First-principles data

formula, space group, system, theory, remark, result
VPt₃S₃Se₅, Cm, "sulfur-site nitrogen (N(S)) (site 1 of 3), dopant: N, 16.7%", rVV10, -, electronic density of states near the Fermi level (within about 0.4 eV) 0.351 states/eV per atom; spin polarization near EF 27.58 %; cell spin magnetic moment 1.109 μ_B; largest atomic spin magnetic moment 0.683 μ_B
NbPtCu(11-20) surface, P-6m2, film thickness 6.5 Å, DFT (r2SCAN), -, surface energy per unit area 2.35 J/m2
delafossite PdCoO₂, R-3m, "cobalt-site bismuth (Bi(Co)), dopant: Bi, 14.3%", DFT (r2SCAN), -, unit-cell edge length a 2.911 Å; lattice parameter c 17.99 Å; ⟨d⟩ from the doped site to its 6 NNs 2.203 Å; volume change per atom 7.574 %
TiSn₃S₈, P2/m, "2D form, thickness of 2 layers", DFT (LDA), -, electron affinity χ 6.26 eV
MgTiO3, P-1, "(001) surface, 10.1 Å film", DFT (r2SCAN), -, electron affinity χ 3.39 eV
MoCr(001) surface, Fd-3m, film thickness 12.0 Å, hybrid DFT (HSE06), doubtful, largest atomic spin magnetic moment 3.418 μ_B
BaAuGe, P6₃/mmc, "gold-site indium (In(Au)), 1 of 8 replaced", DFT (r2SCAN), doubtful, substitution energy E_sub -0.05 eV
CoAgAl3, P3m1, "Ga substituting for Al (8-fold site), 1 in 18", hybrid DFT (HSE06), -, substitution energy E_sub 0.25 eV
Hf2AlGe4, P-4m2, -, r²SCAN-L, -, electronic density of states near the Fermi level (within about 0.4 eV) 0.284 states/eV per atom
MgTaGe, -, "(001)-oriented slab, roughly 14 angstroms thick, using the ordered phase's crystallographic axes, outermost magnesium atoms replaced by indium", optB88-vdW, -, electronic density of states near the Fermi level (within about 0.2 eV) 0.564 states/eV per atom
Nb₄VGa₃(100) surface, I4/mcm, film thickness 10.1 Å, MACE-MPA-0 (machine-learned potential), -, surface energy per unit area 2.15 J/m2
Hf₂PdSb₃, P-4m2, "palladium-site zinc (Zn(Pd)), 1 of 4 replaced", DFT-PBEsol, -, substitution energy E_sub 0.42 eV
Cd6SSe5, P31m, "neutral Se vacancy (site 2 of 2), 36-atom cell, from the pure elements", hybrid DFT (HSE06), -, defect formation energy 3.19 eV
NiYb(010) surface, Pnma, film thickness 9.7 Å, DFT-PBEsol, -, ⟨dNN⟩ 2.539 Å; slab thickness between the outermost nuclei 7.864 Å; closest atom–atom distance 2.266 Å
MgCd₂Zn₃S₆(10-10) surface, P31m, film thickness 5.9 Å, DFT-PBEsol, -, electron affinity χ 3.69 eV
Mg4MnPd5, P4/mmm, "(110) surface, 8.5 Å film", DFT (r2SCAN), not the ground state, ⟨dNN⟩ 2.679 Å; slab thickness between the outermost nuclei 6.771 Å; closest atom–atom distance 2.609 Å
TaMo₈, I4/mmm, -, DFT (r2SCAN), -, computed bandgap energy 0.00 eV
MgGa₅, C2/m, -, DFT (LDA), doubtful: it includes the strain energy of another functional's geometry, E_f 0.00 eV per atom
Ge3Si3N8, Cc, -, hybrid DFT (HSE06), -, E_f -0.63 eV per atom
Y₆TaNbO₁₄, C2/m, "neutral vacant oxygen site (Va(O)) (site 1 of 5), 44 atoms per supercell", hybrid DFT (HSE06), -, computed max. energy gap near EF 2.768 eV; computed energy gap between occupied and unoccupied states 1.852 eV
RuRhCoAl3, P3m1, "Cd substituting for Al (next to 6 Al, 3 Co, 2 Rh and 3 Ru), 1 in 18", DFT (r2SCAN), -, substitution energy E_sub 2.93 eV
AgMnInTe₃, P1, -, TASK, -, computed max. energy gap near EF 1.286 eV; computed energy gap between occupied and unoccupied states 1.286 eV
Cd₉SnSe₈, R3m, large pair separation, SOGGA, "doubtful: the moment doesn't fit the electron count, so bands are partly filled on this k-mesh", cell spin magnetic moment 0.998 μ_B; largest atomic spin magnetic moment 0.136 μ_B
IrZn2Ge, P63/mmc, "(0001) surface, 12.3 Å film", hybrid DFT (HSE06), -, WF 3.82 eV
Fr₃K₂AgSb₂, R-3m, "neutral antisite antimony on the silver sublattice (Sb(Ag)), 32-atom cell, chemical potentials of the pure elements", DFT (r2SCAN), -, defect formation energy 0.89 eV
TaSiP, -, "(100)-oriented slab, with a thickness of about 8 Å, orientation given in the ordered crystal's own axes", DFT (LDA), -, WF 4.92 eV
Al₂GaPAs₂(010) surface, Imm2, film thickness 17.8 Å, revTPSS, -, ionization potential (IP) 5.31 eV
ordered Ge₀.₇₅Sn₀.₂₅Pb, Cm, -, SevenNet-l3i5 (machine-learned potential), doubtful: it relaxed to a cell whose proportions differ from the given one's by over 8%, atomic volume 35.0 Å^3/atom
Sr₃Mg₂Au₄Ga₂, P-3m1, "neutral antisite gallium on the magnesium sublattice (Ga(Mg)), 33 atoms per supercell", DFT-PBEsol, -, electronic density of states near the Fermi level (within about 0.4 eV) 0.545 states/eV per atom
stannite Cu₂FeSnS₄(100) surface, -, film thickness 8.1 Å, MACE-MPA-0 (machine-learned potential), not the ground state, surface energy per unit area 0.61 J/m2
TaNb₂MoS₈, Pmm2, "neutral vacant niobium site (Va(Nb)) (site 1 of 2), 24 atoms per supercell", OFR2, -, electronic density of states near the Fermi level (within about 0.4 eV) 0.506 states/eV per atom
PdPtSn₄, P4/mmm, -, PET-MAD-S 1.6 (machine-learned potential), -, "shear modulus (VRH average) 20.65 GPa; Hill Young's modulus EH 57.06 GPa; E_mix (ref. PtSn₂ and PdSn₂, both Fm-3m) 3.992 meV/atom; Poisson's ratio (Voigt–Reuss–Hill average) 0.382; longitudinal acoustic velocity (polycrystalline average) 3.392 km/s; isotropic aggregate VS 1.484 km/s"